First-principles data

Formula  Symmetry  Case  Functional  Remark  Result  experimental value
TaNb2S3Se3  P3m1  -  r2SCAN+D3(BJ)  -  ρ_calc 6.270 g/cc; average nearest-neighbor distance 2.512 angstrom; a 3.425 angstrom; length of lattice vector c 18.24 angstrom; mean bond length between the Nb site and its 6 nearest neighbours 2.535 angstrom  -
Mg2MnCdSeTe3  Pm  on the lattice of Mg2CdHgSeTe3  r2SCAN  -  electron effective mass m* 0.17 mₑ  -
Ti4C3Bi  R-3m  -  optPBE-vdW  -  DOS near E_F (about ±0.2 eV) 0.713 states/eV per atom  -
SrMnIrAs2  F222  -0.8% uniaxial strain along [001]  SevenNet-l3i5 (machine-learned potential)  -  strain energy 0.262 meV/atom; axial stress under uniaxial loading (tensile positive) -0.514 GPa  -
15R-ZnS  -  -  WC  -  electron effective mass m* 0.18 mₑ  ZnS (phase not stated): electron mass = 0.28 m_e (300 K)
Cd2HgSe3  Imm2  -  HSE06  -  calculated E_g^dir 0.920 eV  -
Cd2Al2Te4Se  P-3m1  -  rev-vdW-DF2  -  calculated band-gap energy 0.19 eV  -
MgPdAu6  I4/mmm  -2.4% biaxial strain in the (001) plane, other dimensions held  PET-OMat-S (machine-learned potential)  -  strain energy 18.09 meV/atom; half-trace of the in-plane stress tensor (compression negative) -7.451 GPa  -
BaInVF6  P3m1  spins up-up-down  WC  -  net magnetic moment μ 0.07 μB/atom  -
Mg3BN3  P4/mmm  -2% biaxial strain in the (001) plane  mBJ  -  strong-absorption onset (α = 10 μm⁻¹) 4.433 eV; 589 nm reflectivity 12.13 %; index of refraction n for 589 nm light 2.066; extinction coefficient κ (λ = 589 nm) 0.064; index of refraction n for 193 nm light 2.258; extinction coefficient κ (λ = 193 nm) 0.456  -
LiNbO3-type ZnGeO3  R3c  -  r2SCAN  -  hole effective mass (harmonic mean over directions) 2.461 mₑ  -
Co4Pd3Ni3  P3m1  +1% uniaxial strain along [11-20]  HSE06  -  DOS near E_F (about ±0.2 eV) 0.324 states/eV per atom; spin polarization near the Fermi level -30.53 %; highest spin moment of any atom 2.268 μB  -
Ti3Al  Pm-3n  -  r2SCAN+SOC  -  DOS near E_F (about ±0.2 eV) 1.277 states/eV per atom  -
Cs2KCrF6  Fm-3m  -  SCAN  -  net magnetic moment μ 0.30 μB/atom  -
C2N2O  Cmce  -  r2SCAN+D3(BJ)  doubtful: two programs disagree under rVV10  atomic volume 16.5 A^3/atom  -
YRu2Cd3  P6/mmm  at 5 GPa  PBEsol  -  atomic volume 18.7 A^3/atom  -